Formula, Symmetry, System, Functional, Work function [eV]
NbO2 (niobium dioxide), "C2/m, #12", "(100) facet, 12.2 Å film", PBEsol, 2.86